Calculated properties

## Ta<sub>5</sub>Cu<sub>4</sub>Ge<sub>4</sub>(101) slab [No. 87], 6.9 Å film
HSE06 results
density of states within about 0.2 eV of the Fermi level: 0.345 states/eV per atom

## Zr<sub>2</sub>Nb<sub>2</sub>C<sub>3</sub>(11-20) slab [No. 166], 6.4 Å film
r²SCAN results
work function: 3.22 eV